DFT results

LaSnO (No. 164) by HSE06 hybrid DFT → energy of formation -2.0 eV per atom